Computed values

second activated complex formed as H3PO4 splits the tantalum–oxygen bond of TaO(OH)2-OTaO(OH)2 (a cluster mimicking Ta2O5) in aqueous solution, 3 further explicit waters, etchant at 1 mol/L, a path on which the metal first binds the new group; at this point: H transfer / B3LYP-D4/C-PCM / Ta-O distance (bond to the leaving group) 2.035 Å / magnitude of the imaginary frequency 898 cm-1
reaction of TaI5 with H2O2 to form Ta(OOH)I4 and HI in the gas phase / ωB97X-D3(BJ) / Ta-O distance (new bond in the first product) 1.96 Å / Ta-O Mayer bond order (new bond in the first product) 1.37 / Hirshfeld charge on the Ta in the first product 0.41 e / H-I distance (new bond in the second product) 1.61 Å / H-I Mayer bond order (new bond in the second product) 0.99
reaction of Ta(CH3)3Cl2 with CH3CH2OH to form Ta(CH3CH2O)(CH3)2Cl2 and CH4 in the gas phase / ωB97X-D3(BJ) / Ta-O distance (new bond in the first product) 1.85 Å / Ta-O Mayer bond order (new bond in the first product) 1.22 / Hirshfeld charge on the Ta in the first product 0.68 e / H-C distance (new bond in the second product) 1.10 Å / H-C Mayer bond order (new bond in the second product) 1.00
an NbOI2-type monolayer of TaOFCl (Cl and F on alternate bridges, with the metals paired across Cl), relaxed from a polar start / r²SCAN+rVV10 (remark: not checked against measurements; it has no polar well) / Ta-O distance (Ta with 6 neighbors) 1.92 Å / Ta-F distance (Ta with 6 neighbors) 2.10 Å / Ta-Cl distance (Ta with 6 neighbors) 2.43 Å
the gas-phase protolysis Ta(CH3)3Cl2 + CH3CH2OH → Ta(CH3CH2O)(CH3)3Cl + HCl / ωB97X-D3(BJ) / Ta-O distance (new bond in the first product) 1.85 Å / Ta-O Mayer bond order (new bond in the first product) 1.21 / Hirshfeld charge on the Ta in the first product 0.71 e / H-Cl distance (new bond in the second product) 1.28 Å / H-Cl Mayer bond order (new bond in the second product) 0.99
Ta(CH3O)4(NH2)···NH3 precursor complex on the gas-phase protolysis pathway to Ta(CH3O)3(NH2)2 + CH3OH, S = 0 / ωB97X-D3(BJ) / Ta-O distance (bond that the reaction breaks) 2.00 Å / Ta-O Mayer bond order (bond that the reaction breaks) 0.89 / H-N distance (bond that the reaction breaks) 1.02 Å / H-N Mayer bond order (bond that the reaction breaks) 0.95 / Ta-N distance (bond that the reaction forms) 2.38 Å / Ta-N Mayer bond order (bond that the reaction forms) 0.39
TS of Ta-O bond scission in TaO(OH)2-OTaO(OH)2 (Ta2O5 cluster model) via acid hydrolysis by H3O⁺ in aqueous solution, 6 further explicit waters, etchant at 1 mol/L, hydrolysis; at this point: Ta-O breaks / B3LYP-D4/C-PCM / Ta-O distance (bond to the leaving group) 3.066 Å / magnitude of the imaginary frequency 130 cm-1